Within rev-vdW-DF2, atomic Cl adsorbed on TiN(111), with a full layer of O in the places of the next N (coverage 1.08 per nm²) (remark: an idealized termination; a bond of the surface opens) is found to have a shortest bond from adsorbate Cl to surface Ti of 2.20 Å.